DFT results

An O atom (bonded to 3 In and 1 Ga at 2.11 to 2.19 Å) in InGaZnO4 in the amorphous phase (quenched, defect-free, sample ID 6) was studied in HSE06 on r²SCAN geometries (remark: such values missed their lab check; a learned potential made the glass), where its ¹⁷O QCC (C_Q) equals 1.58 MHz.